Computed values

Q: What does MACE-MPA-0 (machine-learned potential) give for BaMgAu2Si2 (P-3m1)?
A: The shear modulus (Hill average) is 32.54 GPa, the Young's modulus (Hill average) is 84.02 GPa, the elastic constant C11 is 130.5 GPa, the elastic constant C12 is 51.11 GPa, the elastic constant C13 is 42.39 GPa and the elastic constant C33 is 85.87 GPa.